Computed values

| crystal | symmetry | system | functional | remark | formation energy from the elements [eV atom⁻¹] | lab value |
|---|---|---|---|---|---|---|
| monoclinic ordered Ge₀.₅Si₀.₅O₂ | P2 | - | LAK | doubtful: it includes the strain energy of another functional's geometry | -2.46 | - |
| hexagonal ordered Cd₀.₅Hg₀.₅Te | P-6m2 | input structure in space group P-6m2 | PBE+D3(BJ) | doubtful: it relaxed to a cell whose proportions differ from the given one's by over 8% | -0.08 | - |
| trigonal ordered ReS₀.₅Se₁.₅ | P3m1 | - | PBE+D3(BJ) | - | -0.18 | - |
| rhombohedral PbCdSe₂ | R3m | - | GGA-PBE | - | -0.48 | - |
| Nb3W3Al2 | Pmm2 | - | GGA-PBE | - | -0.11 | - |
| Ge6Si5C | P3m1 | - | GGA-PBE | doubtful: it includes the strain energy of another functional's geometry | 0.27 | - |
| orthorhombic CuCrTiSe₄ | Ima2 | - | MACE-MPA-0 (machine-learned potential) | doubtful | -0.72 | - |
| monoclinic TaNbVN₃ | Pm | - | GGA-PBE | - | -1.12 | - |
| orthorhombic Fe₂CoPtNi₄ | Pmmm | - | PET-OMat-S (machine-learned potential) | - | -0.12 | - |
| orthorhombic SnTi₂O₆ | C222 | - | SevenNet-l3i5 (machine-learned potential) | - | -2.45 | - |
| pyrite-type ruthenium disulfide | Pa-3 | - | LDA | - | -0.86 | formation enthalpy = -197 kJ/mol (single crystal) |
| HfSSe | - | isolated sheet | vdW-DF-C09 | doubtful: it includes the strain energy of another functional's geometry | -1.51 | - |